Simulation summary

When the reaction TiCl4 → TiCl3* + Cl* at a full inhibitor layer of acetylacetone (enol) (bound by Hacac → C5H7O2* + ½ H2; 2.5 per nm²) on bare Ru(0001) surface (1.57 nm² of surface per supercell) is calculated with optB88-vdW//r²SCAN+rVV10 (remark: not checked against measurements; other bonds change too; the inhibitors move aside, over an unknown barrier), the reaction energy with the products still adsorbed, referenced to the separated reactants is -0.95 eV. When the reaction of adsorbed cyclo[C(CHCH)CHCHCHCH] with adsorbed O to adsorbed cyclo[C(CCH)CHCHCHCH] and OH on Mo(110) is calculated with rev-vdW-DF2 (remark: not checked against measurements), the ΔE of reaction with adsorbates at infinite separation is 0.73 eV.